At the transition-state theory on optB88-vdW//r2SCAN+rVV10 level, the reaction [C6H17N2Si]* + Hf(MeCp)2Me(OMe) → Me* + [C6H17N2Si]Hf(MeCp)2(OMe)* (Hf(MeCp)2Me(OMe) = methoxo(methyl)bis(methylcyclopentadienyl)hafnium) at a full inhibitor layer of bis(dimethylamino)dimethylsilane (bound by SiMe2(NMe2)2 → SiC6H17N2* + ½ H2; 1.9 per nm²) on clean ruthenium (0001) surface (1.57 nm² periodic slab, gas held at 10 Pa) (remark: not checked against measurements; an unconfirmed saddle; the product can fall back, so it assumes a further step that takes 1 s; with estimated vibrations) shows a log10 of the site-normalised net rate (s⁻¹) at 150 °C, parallel reactions not considered of -20.8, a log10 of the site-normalised net rate (s⁻¹) at 250 °C, parallel reactions not considered of -20.2 and a log10 of the site-normalised net rate (s⁻¹) at 350 °C, parallel reactions not considered of -19.8.